crystal, space group, functional, result
BaTc4Sb12, Im-3, "a learned potential, quasi-harmonic to first order, on a structure that the potential relaxed and DFT didn't", "orientationally averaged coefficient of linear thermal expansion α at 300 K from a machine-learned interatomic potential 9.7 10⁻⁶/K; average linear CTE (300–1000 K, MLIP) 10.0 10⁻⁶/K; average Grüneisen parameter at 300 K from a machine-learning potential 1.70; thermal pressure coefficient at 300 K from a machine-learning potential 2.76 MPa/K; linear thermal expansion coefficient along the a axis at 300 K from a machine-learning potential 9.7 10⁻⁶/K; linear thermal expansion coefficient along the b axis at 300 K from a machine-learned potential 9.7 10⁻⁶/K"
La5Ru3Al2, I213, "a learned potential, quasi-harmonic to first order, on a structure that the potential relaxed and DFT didn't", "orientationally averaged coefficient of linear thermal expansion α at 300 K from a machine-learned interatomic potential 9.2 10⁻⁶/K; average linear CTE (300–1000 K, MLIP) 9.4 10⁻⁶/K; average Grüneisen parameter at 300 K from a machine-learning potential 1.26; thermal pressure coefficient at 300 K from a machine-learning potential 2.05 MPa/K; linear thermal expansion coefficient along the a axis at 300 K from a machine-learning potential 9.2 10⁻⁶/K; linear thermal expansion coefficient along the b axis at 300 K from a machine-learned potential 9.2 10⁻⁶/K"
tetragonal AcOsPO, P4/nmm, "PET-MAD, quasi-harmonic to first order (on a structure that the potential relaxed and DFT didn't)", "orientationally averaged coefficient of linear thermal expansion α at 300 K from a machine-learned interatomic potential 10.0 10⁻⁶/K; average linear CTE (300–1000 K, MLIP) 10.7 10⁻⁶/K; average Grüneisen parameter at 300 K from a machine-learning potential 1.34; linear thermal expansion coefficient along the a axis at 300 K from a machine-learning potential 14.5 10⁻⁶/K; linear thermal expansion coefficient along the b axis at 300 K from a machine-learned potential 14.5 10⁻⁶/K; α_c (300 K, MLIP) 1.1 10⁻⁶/K"
tetragonal YRuSi₃, I4mm, "PET-OMat, quasi-harmonic to first order (on a structure that the potential relaxed and DFT didn't)", "orientationally averaged coefficient of linear thermal expansion α at 300 K from a machine-learned interatomic potential 10.5 10⁻⁶/K; average linear CTE (300–1000 K, MLIP) 11.3 10⁻⁶/K; average Grüneisen parameter at 300 K from a machine-learning potential 1.72; linear thermal expansion coefficient along the a axis at 300 K from a machine-learning potential 11.5 10⁻⁶/K; linear thermal expansion coefficient along the b axis at 300 K from a machine-learned potential 11.5 10⁻⁶/K; α_c (300 K, MLIP) 8.5 10⁻⁶/K"